Computed values

CsFeO2 in Fd-3m was studied in r2SCAN+U, where its bulk modulus K equals 82 GPa.
CsNdCuTe₃ in P2₁/m was studied in DFT-r2SCAN, where its hyperbolic bandwidth equals 0.39 eV, its chroma C* equals 10, its perceptual lightness L* equals 57, its a* (CIE 1976 L*a*b*) equals -1, its b* (yellowness/blueness) equals 10 and its minimum plasma energy over polarizations equals 0.20 eV.
InSiS3 in P-31m was studied in r2SCAN+rVV10, where its largest principal value of the r2SCAN BTE lattice thermal conductivity tensor at 300 K equals 6.88 W/(m K).
LaBiO₄ in C2/c was studied in DFT-HSE06, where its calculated Eg^dir equals 2.73 eV, its calculated band-gap energy (incl. SOC) equals 2.72 eV, its density ρ equals 7.74 g/cm^3 and its ΔE vs. competing phases equals 36 meV/atom.
Within DFT-r2SCAN, NdLuSc₂O₆ in P2₁/m is found to have a formation enthalpy of -3.79 eV per atom.
Within optB86b-vdW, Pt(SO₄)₂ in P-3 is found to have a density ρ of 4.67 g/cm^3 and a ΔE vs. competing phases of -35 meV/atom.
Mg₂Ni₃O₈ in R-3m was studied in r2SCAN+U, where its formation enthalpy equals -1.49 eV per atom.
The (112) facet of CsTaI₆ in C2/c was studied in r2SCAN+rVV10, where its surface energy γ equals 0.20 J/m2.
Within DFT-r2SCAN, CsCl-type MgTl is found to have a formation enthalpy of -0.03 eV per atom. As measured, it has a formation enthalpy of -0.26 eV/atom (298 K).
Within DFT-r2SCAN, AlS in P2/m is found to have a density ρ of 2.09 g/cm^3 and a cohesive energy per atom of 4.26 eV per atom.
Within DFT-r2SCAN, the (010) facet of Ir₂Pt₃P₁₀ in P2₁/c is found to have an ionization potential of 5.46 eV.
Within Boltzmann equation in the hybrid HSE06, Lu2WO6 in P2/c (temperature: 300) is found to have a κl,avg (HSE06, T = 300 K) of 4.6 W/(m K), a κL along the lowest-κ direction at 300 K (HSE06, BTE) of 3.67 W/(m K), a ratio of largest to smallest principal lattice thermal conductivity at 300 K from the phonon Boltzmann equation at the HSE06 level of 1.42, a mode-averaged phonon linewidth normalized by frequency at 300 K with the HSE06 hybrid functional of 2.1 % and a wave-like tunneling fraction of κL at 300 K from the Boltzmann transport equation with HSE06 of 10.74 %.
TlLaO₂ in R-3m was studied in r2SCANh, where its calculated band gap equals 2.82 eV.
Within DFT-r2SCAN, Na₃MgAs in P4/nmm is found to have a formation enthalpy of -0.45 eV per atom.
Within Boltzmann equation in PET-OMat, on a structure that the potential relaxed and DFT didn't, MgNiO₂ in R-3m (temperature: 300) is found to have a mode-averaged relative phonon linewidth ⟨Γ/ω⟩ (MLFF + BTE, 300 K) of 1.31 %, an off-diagonal share of the lattice thermal conductivity at 300 K in an MLIP-based BTE calculation of 1.49 %, a relative weight of the four-phonon channel in the scattering of phonons that carry heat, from MLIP-based Boltzmann transport at 300 K of 6.9 % and a Λ at κ_cum/κL = 0.5 (MLP-based phonon BTE, 300 K) of 37.7 nm.
Within DFT-r2SCAN, La₃ThSi₈ in P-4m2 is found to have a formation enthalpy of -0.67 eV per atom.
The (100) surface of Y2Si2O7 in Fd-3m was studied in DFT-r2SCAN, where its surface energy γ equals 1.26 J/m2.
Within r2SCAN+DMFT at 600 K with a fixed double counting, CrMnSi₄ in Cmmm (double counting: fixed, bands: r2scan, kelvin: 600) is found to have a relative resistivity variation (assumed scattering rate 1/τ → 0.1/τ) of 73 %.
The (310) facet of TaBeB in C2/m was studied in DFT-r2SCAN, where its surface energy γ equals 3.53 J/m2.
Within r2SCAN+D4, from the optical spectrum, Ge4Te5 in P-3m1 is found to have a plasma frequency of the Drude term of 3.68 eV.
Ti₄VN₃ in C2/m was studied in DFT-r2SCAN, where its net magnetization equals 0.00 μB per atom.
MnGeO₄ in Cmmm was studied in r2SCAN+U, where its G-modulus equals 139 GPa and its E equals 352 GPa.
Within DFT-r2SCAN, the (101) surface of ReCuAl2 in P4/mmm is found to have a workfunction of 4.41 eV.
Within DFT-r2SCAN, Be₆Ge₂SiO₁₂ in P-1 is found to have a mean linear thermal expansion coefficient at 300 K within the full quasi-harmonic approximation (r2SCAN) of 3.1 10⁻⁶/K, a r²SCAN fraction of the positive part of CTE(300 K) compensated by modes with γi < 0 of 6 % and a ratio of lattice thermal conductivity to coefficient of linear thermal expansion at 300 K (r2SCAN) of 10.90 MW/m.